According to r²SCAN, a neutral N interstitial in SrAg3Al2 [Cmcm] (24-atom cell, from the pure elements) has a defect formation energy of -0.49 eV.

According to HSE12, monoclinic Y2AuP2O [#12] (remark: doubtful: the average over energy may be far from the value at the Fermi level itself, and can even change the other way) has a D(E) averaged from about 0.4 eV below to about 0.4 eV above E_F of 0.030 states/eV per atom.

According to SCAN+rVV10, a (110) film of Ti2FeIn (about 8 Å thick (on the ordered crystal's own axes), with Al for the outermost In) has a work function Φ of 4.52 eV.

At the r2SCAN+D3(BJ)-ATM level, a neutral H interstitial defect in monoclinic CdHg3ZnS5 [#8] (30-atom supercell, referenced to the pure elements) (remark: doubtful) shows a defect formation energy of 1.22 eV.

At the HSE06 level, a (100) film of Ba2As (about 10 Å thick, with Ca for the outermost Ba) shows a work function Φ of 1.94 eV.

According to PBEsol, tetragonal RuPtAgAl6 [#99] has an atomic volume of 17.6 Å^3/atom.

According to HISS+SOC, tetragonal Zr2AuAl2(100) surface [#127] (19.7 Å thick film) has a work function Φ of 3.83 eV.

According to PBEsol, orthorhombic V3SiC(110) surface [#63] (11.5 Å thick film) has a work function Φ of 3.76 eV.